{"formula": "Mo2S3Se", "case": "atomically thin sheet, +1% in-plane biaxial strain", "xc": "MS2", "calculated band gap [eV]": 1.6}
{"formula": "monoclinic W4Se7S", "sg": "Cm", "case": "-1% (001) biaxial strain", "xc": "PBE", "remark": "doubtful", "conduction-band effective mass [mₑ]": 0.44}